When the Pt_Ni–O_Ni pair (with O off-center) in NiSi (space group Pnma, no. 62) (MnP-type lattice, 96-site supercell, 3.42 Å apart on sites 3.34 Å apart, with 1 host neighbour(s) in common, O next to 3 Si) is calculated with r2SCAN, the shortest O-Si interatomic distance is 1.74 Å and the offset Δr(O) from the lattice site is 1.13 Å.